Task: estimate the r2SCAN result for L12 TaRh3.
Answer: modulus of rigidity 165 GPa and Young's modulus E 416 GPa

Task: estimate the r2SCAN result for tetragonal ZnScGaO4 in P4122, tetragonal.
Answer: modulus of rigidity 78 GPa and Young's modulus E 205 GPa

Task: estimate the r2SCAN result for triclinic Ag2CdZn3Ga2S8 in P1, triclinic.
Answer: modulus of rigidity 25 GPa and Young's modulus E 68 GPa

Task: estimate the r2SCAN result for orthorhombic NaAuSn in Pnma, orthorhombic.
Answer: modulus of rigidity 19 GPa and Young's modulus E 51 GPa